Calculated properties

PET-OMat-S (machine-learned potential) predicts that Ru3Ir2Co [C2/m] (+1% biaxial strain in the (100) plane, other dimensions held) has an elastic strain energy of 5.611 meV atom⁻¹ and an average in-plane normal stress (+ tensile, − compressive) of 6.443 GPa.
r2SCAN gives R8 Si [R-3] (+1% uniaxial strain along [0001]) an elastic strain energy of 0.759 meV atom⁻¹ and an applied uniaxial stress (σ > 0 for tension) of 1.343 GPa.